[r²SCAN] titanium disilicide (P6222, no. 180), C40-type, [10-10] tensile loading, transverse and shear stresses relaxed: Young's modulus E in the linear elastic regime = 325 GPa
[r²SCAN] strontium difluoride (Fm-3m, no. 225), fluorite lattice, pulled along [100], free to deform laterally and in shear: Young's modulus E in the linear elastic regime = 101 GPa
[r²SCAN] boron monoarsenide (F-43m, no. 216), under uniaxial tension along [211], all other stress components relaxed: Young's modulus E in the linear elastic regime = 318 GPa